Ga5PAs3Sb (R3m) by DFT-PBEsol -> formation energy -0.26 eV per atom
ZnCuNiY (R3m) by DFT (r2SCAN) -> formation energy -0.32 eV per atom